We ran r²SCAN on a (100) slab of NaHf3N4 (sodium hafnium nitride) (No. 65) and found that its surface energy is 1.30 J/m2.